{"formula": "tetragonal RuIrCuPt intermetallic", "sg": "P4mm", "xc": "r²SCAN", "min. optical phonon freq. at Γ (imag. as negative) [cm⁻¹]": 95.94}
{"formula": "trigonal niobium carbide (Nb2C)", "sg": "P-3m1", "xc": "GGA-PBEsol", "V/N [Å³ per atom]": 13.8}
{"formula": "tetragonal BPSe4", "sg": "I-4", "xc": "BLYP", "V/N [Å³ per atom]": 26.4}
{"formula": "AlIrAgCu", "sg": "P3m1", "case": "on the lattice of RuIrAgCu", "xc": "optB88-vdW", "calculated electronic band gap [eV]": 0.00}
{"formula": "tetragonal cobalt nickel silicide (CoNiSi4)", "sg": "P4/mmm", "xc": "PET-OMAD-S (machine-learned potential)", "B0 [GPa]": 172}
{"formula": "half-Heusler TiCoSb", "sg": "F-43m", "case": "+2.4% biaxial strain in the (001) plane, other dimensions held", "xc": "GW (G0W0@PBE)", "calculated smallest valence-to-conduction band gap at the same k-point [eV]": 1.923}
{"formula": "TaBe2", "sg": "Fd-3m", "xc": "GGA-PBEsol", "density ρ [g/cm³]": 9.748, "average nearest-neighbor distance [Å]": 2.420, "cell length a [Å]": 6.473, "average nearest-neighbor distance at the 6-coordinate Be site [Å]": 2.288, "measured": "density 8.95 g/cm³, a = 6.507 Å (C15)"}
{"formula": "AlB2-type NbB2", "sg": "P6/mmm", "xc": "r²SCAN", "heat of formation [eV per atom]": -0.76, "measured": "formation enthalpy -60 kcal/mol (298 K)"}
{"formula": "trigonal SiC", "sg": "P3m1", "xc": "GW (G0W0@PBE)", "calculated smallest valence-to-conduction band gap at the same k-point [eV]": 3.843, "measured": "SiC (cubic, F-43m): smallest direct gap 6.0 eV (300 K)"}
{"formula": "NaCuO2", "sg": "C2/m", "xc": "optB88-vdW", "calculated electronic band gap [eV]": 0.70}
{"formula": "hexagonal AuAg2Sn intermetallic", "sg": "P-6m2", "xc": "r2SCAN+SOC", "average DOS within approximately ±0.2 eV of the Fermi level [states/eV per atom]": 0.282, "Fermi-surface average of vF [10⁵ m/s]": 11.71}
{"formula": "tetragonal GeSi3", "sg": "P-4m2", "xc": "PBE0", "calculated electronic band gap [eV]": 1.75}